Computed values

Crystal & Functional & log10 of the reverse reaction rate per site in s⁻¹ at unit coverages and 300 °C \\
\hline
the reaction BHCl* → BCl* + H* on Ru(0001) & harmonic transition-state theory on RPBE//rev-vdW-DF2 & 9.1 \\